Calculated properties

crystal, symmetry, case, theory, remark, highest zone-center phonon frequency [cm⁻¹]
Ba4SrAu2S7O, Cm, "+3% biaxial strain in the (100) plane, other dimensions held", PET-MAD-S 1.6 (machine-learned potential), without LO-TO splitting, 486
Ag5Al, P4/mmm, +0.75% uniaxial strain along [100], EAM (force field), without LO-TO splitting, 243
tetragonal Ag2ZnSnTe4, I-42m, -, DFT (r2SCAN), without LO-TO splitting, 187
SrSnSeO6, P312, -, SevenNet-0+D3(BJ) (machine-learned potential), without LO-TO splitting, 647
tetragonal MgCu2SnTe4, P-42m, -, PET-OMat-S (machine-learned potential), without LO-TO splitting, 268
rhombohedral Nb2GaP, R-3m, in the Zr2GaP lattice, DFT (r2SCAN), without LO-TO splitting, 352
monoclinic Nb3W2Mo, P2/m, -, DFT (r2SCAN), without LO-TO splitting, 244
tetragonal InGaAl2N4, I-4, +3% equibiaxial strain in (001), DFT (r2SCAN), without LO-TO splitting, 703